Formula & Case & Theory & Remark & Energy to remove the two co-adsorbed product molecules to the gas phase [eV] \\
\hline
amorphous SiO2 with 4.1 OH per nm² & etch step (*O)SiF3 + HF(g) + MeOH(g) → *OH + CH3OH(g) + SiF4(g) (HF breaking the last Si-O back bond, with MeOH as the proton's relay; once the site has reacted with 2 HF), at the Si that starts bonded to F at 1.56, F at 1.57, F at 1.57 and O at 1.60 Å, whose 1.60 Å bond breaks, 1.45 nm² cell & HSE06-D3(BJ)//r²SCAN+rVV10 with a CCSD(T) cluster correction & not checked against measurements; a better way to the gas may need less; one patch of a glass that a learned potential made; one site of one small amorphous model; the surface is metastable, as it has a lower form & 0.99 \\